Calculated properties

| compound | symmetry | case | method | remark | base-10 logarithm of the diffusivity D (m²/s) at 100 °C | base-10 logarithm of the diffusivity D (m²/s) at 400 °C | base-10 logarithm of the diffusivity D (m²/s) at 800 °C | Arrhenius activation energy Ea of diffusion at 400 °C [eV] | log₁₀[D₀/(m² s⁻¹)] at 400 °C |
|---|---|---|---|---|---|---|---|---|---|
| titanium disilicide | Cmcm | chlorine diffusing interstitially, on the way Cl takes a site of Si and pushes that atom out, in the fastest direction, along [001] | PBEsol + harmonic transition-state theory on rescaled r²SCAN geometries and vibrations | not checked against measurements; one hop wasn't confirmed by a DFT saddle, so a barrier may be higher; most of the impurity would be trapped at vacancies, so a measured diffusivity would be lower; reaching this path from the most stable site may cost more | -19.6 | -13.4 | -10.6 | 1.02 | -5.8 |